formula & space group & case & method & remark & result \\
\hline
W2N (ditungsten nitride) & I4_1/amd, No. 141 & suspended (100)-oriented film, 0.21 nm in thickness,, conduction along [001] at 300 K, thickness of 1 atomic plane & RPBE on rescaled r2SCAN geometries & not checked against measurements & ballistic electrical conductance per unit transverse length 2.96 G₀/nm; Sharvin conductance per unit cross section GSh/A 1.06 ×10¹⁵ S/m²; ratio of ballistic conductance per cross-sectional area to that of the bulk 1.47; bulk-normalized conductivity (CRTA, same τ as bulk) 1.35; fraction of the ballistic conductance carried by the more conductive spin channel 50 % \\
the gas-phase ion-pair formation e⁻ + CrCpF → CrF⁺ + Cp⁻ + e⁻ & - & - & r2SCAN-D4//ωB97X-D3(BJ) & not checked against measurements & thermochemical threshold at 0 K 9.65 eV \\
zinc blende indium phosphide & - & vacancy–C defect pair (VP–CP), q = 0 & r²SCAN & - & Bader charge on a single P atom at 5.6 Å from the defect centre -0.82 e; Bader charge on a single P atom at 6.2 Å from the defect centre -0.83 e \\
BePd3 & Cmcm, No. 63 & - & GGA-PBEsol & not checked against measurements & resistivity–mean free path product for transport along a, constant-λ approximation 8.82 ×10⁻¹⁶ Ω m²; resistivity–mean free path product for transport along b, constant-λ approximation 13.2 ×10⁻¹⁶ Ω m²; resistivity–mean free path product for transport along c, constant-λ approximation 15.6 ×10⁻¹⁶ Ω m²; direction-averaged ρ₀λ product (constant mean free path approximation) 11.9 ×10⁻¹⁶ Ω m² \\
gaseous Al(iPr)Cl2 & - & name: dichloro(isopropyl)aluminium & binary-encounter-Bethe (BEB) theory on G0W0 levels//ωB97X-D3(BJ) & not checked against measurements & electron energy at the peak of the ionisation cross section 68 eV \\
B2H6 adsorbed on hydroxylated wurtzite ZnO(0001), with 5.6 bridging OH per nm² & - & coverage 0.92 per nm², reacted: 1 of its B on 1 O, 1 of its H on 1 Zn, rearranged, and in the adsorbate 1 B-H bond opened, and in the surface 4 Zn-O bonds opened & ωB97M-V//r2SCAN+rVV10 & not checked against measurements; the slab has an unscreened polarization field; other products may be lower & reactive adsorption energy from the gas (negative if exothermic) -1.47 eV \\
hydroxylated α-Al2O3(0001), with 15.3 bridging OH per nm² & - & N atom (in a molecule with no bond to the surface; bonded to 3 C; one of 2 alike) of intact adsorbed 1,3-dimethylimidazol-2-ylidene, coverage 0.73 per nm² & r2SCAN+rVV10 & - & shortest N–C bond length 1.36 Å; length of the longest nitrogen–carbon bond 1.45 Å; perpendicular height above the outermost heavy atom of the adsorbate-free substrate 3.6 Å \\
O/Rh(111) penetration TS & - & most weakly bound O adatom at a coverage of 14.2 atoms/nm² (8 per cell), the rest remaining adsorbed, between its most stable surface site and its most stable subsurface site within 2.15 Å of the surface & rev-vdW-DF2 & the saddle leads to a state with a displaced host atom & height of the oxygen atom over the uppermost atoms of the pristine surface -0.62 Å; distance between O and the closest Rh atom 2.05 Å; r(O···O) to the closest other O in the layer 2.64 Å; net charge on oxygen (Bader partitioning) -0.84 e \\
2H-molybdenum disulfide & - & C-on-S substitution (CS), spin state with total moment 0 μB for defect charge 0 and 1 μB for defect charge -1 & HISS & - & mass-weighted atomic displacement between the relaxed 0 and -1 charge states 1.85 amu^½ Å; maximum ionic displacement between the 0 and -1 charge states 0.25 Å \\
Ga dangling bond (backed by three N) with added SH near the interface of Al2O3 on Al0.25Ga0.75N(0001) & - & 0.8 Å from the Al2O3/Ga-face Al0.25Ga0.75N(0001) interface (interface 1), on the Al0.25Ga0.75N side & HISS & one site in one model; the site was built around H, so may be tight; a lower structure may be missing; the passivant also bonds to other atoms; the passivant doesn't stay bonded at the defect; the defect moves or rebonds away from this site; a nearby site is lower; a lower state of another sort isn't counted; its depth differs with its charge; not checked against measurements & SH-radical binding energy (bound if >0), q = +1 before and after binding 0.16 eV \\
non-crystalline In–Ga–Zn oxide with [In]:[Ga]:[Zn] = 2:1:2 & - & O atom (bonded to 1 In, 1 Ga and 1 Zn; to 1 In, 1 Ga and 2 Zn without the defect; 2.84 Å from the defect) at an O vacancy (charge +2; the missing O was bonded to 1 In, 1 Ga and 1 Zn; nearest metals Zn at 2.7 Å, Zn at 2.7 Å, Ga at 2.8 Å, In at 3.1 Å and Ga at 3.6 Å) & r²SCAN & such values missed their lab check; a learned potential made the glass; includes a lasting rearrangement of the glass; the sign means little, as η is near 1 & C_Q(¹⁷O) -4.62 MHz; quadrupole asymmetry parameter η 0.92 \\
CCF2* → CCF* + F* on Ir(100) & - & - & harmonic transition-state theory on rev-vdW-DF2 & this method missed its lab check on barriers & log10(k1/s⁻¹), forward step, T = 200 °C 5.6; log10(k1/s⁻¹), forward step, T = 300 °C 6.8; log10(k1/s⁻¹), forward step, T = 400 °C 7.7; log10 of the reverse rate constant in s⁻¹ at 300 °C, per site at unit coverages 4.1 \\